Computed values

a-SiO$_{2}$ with 4.1 surface OH sites per nm², band of the Si-O stretch of OH bonded to Si (mixed with the motion of the slab's own bonds; the 3rd highest in wavenumber of 3 such; one mode per cell) at the reacting site after the step O-H* + HfCl4 → O-HfCl3* + HCl, 1.5 nm² cell; rev-vdW-DF2 (remark: such values missed their lab check in r2SCAN+rVV10; one small patch, and a learned potential made the glass; the product may have lower forms); harmonic wavenumber: 916 cm-1